| crystal | symmetry | case | theory | remark | result |
|---|---|---|---|---|---|
| tetragonal Zr2GeSiO8 | I-4, tetragonal | - | HSE06@PBE | - | computed energy band gap 6.2 eV |
| Sc2AlN3 | Immm | -1.5% biaxial strain in the (001) plane | r²SCAN+rVV10 | - | orientationally averaged effective hole mass (harmonic average) 0.399 m_e; strain energy per atom 8.081 meV per atom; average in-plane stress (tensile positive) -8.276 GPa |
| rhombohedral Ga2LuAlO6 | R3, rhombohedral | -1% uniaxial strain along [0001] | GGA-PBE | - | lattice constant a 5.196 angstrom; unit cell dimension c 13.45 angstrom; crystal density 6.931 g/cc; average distance from each atom to its closest neighbor 1.957 angstrom; shortest Lu nearest-neighbour distance 2.146 angstrom; maximum distance from Lu to its first-shell neighbors 2.354 angstrom |
| MnFe3 | P4/mmm | - | GGA-PBE | - | near-Fermi-level density of states (DOS, window half-width ≈ 0.2 eV) 0.986 states/eV per atom; avg. Fermi velocity v_F 2.554 10⁵ m/s; spin polarization around the Fermi energy 42.16 %; largest atomic spin magnetic moment 2.196 μB |
| orthorhombic PbZnSTe | Pmmn, orthorhombic | - | GGA-PBE | - | heat of formation -0.3 eV/atom |
| rhombohedral GeSb2STe3 | R3m, rhombohedral | - | HSE06 | doubtful: the step to a band edge, which was taken from another method's bands, may not hold here | computed lowest direct bandgap 0.180 eV |
| monoclinic WMoSSe3 | Cm, monoclinic | -2.4% biaxial strain in the (100) plane | HSE06 | - | computed lowest direct bandgap 1.567 eV |
| beta1-Cu3Al | - | on the lattice of Ni3Al | GGA-PBEsol | - | near-Fermi-level density of states (DOS, window half-width ≈ 0.2 eV) 0.252 states/eV per atom; avg. Fermi velocity v_F 12.16 10⁵ m/s |